According to HSE06, of the electrons alone, at long wavelengths, AlGeO3 in C2/m has a birefringence of 0.068 and a refractive index of 1.855.